{"formula": "Al3Ga3P2As4", "sg": "#6", "case": "Si_As (site 4 of 4), 1-in-8 replacement", "xc": "PBEsol", "remark": "doubtful: the cell may not be fully relaxed", "computed widest DOS gap near the Fermi level E_F [eV]": 0.850}
{"formula": "xifengite (Fe5Si3)", "case": "Ir_Si, 1-in-12 replacement", "xc": "PBEsol", "D(E) averaged from about 0.4 eV below to about 0.4 eV above E_F [states/eV per atom]": 0.918, "spin polarisation in the vicinity of the Fermi level [%]": -27.96, "net magnetic moment of the simulation cell (spin only) [μB]": 32.29, "largest local magnetic moment (spin contribution) [μB]": 2.298}